Q: What does r2SCAN meta-GGA give for Au4BaIn in C2/m?
A: The barium electric field gradient (Vzz) is -4.68 ×10²¹ V/m², the (Vxx − Vyy)/Vzz at the Ba site is 0.48, the Ba NQCC (absolute value) is 26.7 MHz, the highest NQR transition frequency for Ba is 13.8 MHz, the indium electric field gradient (Vzz) is -5.32 ×10²¹ V/m² and the (Vxx − Vyy)/Vzz at the In site is 0.66.